DFT results

According to MACE-MPA-0 (machine-learned potential), In3 O8 Sc1 Zn2 (R-3m) has a volume per atom of 13.0 Å^3/atom.